DD-PBE0 on HSE06 geometries run on HfZrO4 (Pc), Ti_{Hf}–La_{Hf} center, polar orthorhombic phase, Hf and Zr in alternate (001) planes, charge 0, spin 1/2, about C1 symmetry, nucleus: Zr with 7 O at 2.03 to 2.29 Å, 2.26 Å from the atom with the most spin (remark: hardly checked against measurements for such a metal; a lower, rearranged state exists; the isotropic part lacks core polarization) finished: anisotropic component (A∥ − A_iso)/2 of the ⁹¹Zr hyperfine tensor = -0.41 MHz